Calculated properties

BaLu2Si3O10 [P21/m]
functional: r2SCAN
C11: 178 GPa
C12: 75.2 GPa
C13: 78.8 GPa
C22: 151 GPa
C23: 62.8 GPa
C33: 236 GPa

C12H12CoN4O4 [C2/c]
functional: r²SCAN+rVV10
C46: -1.7 GPa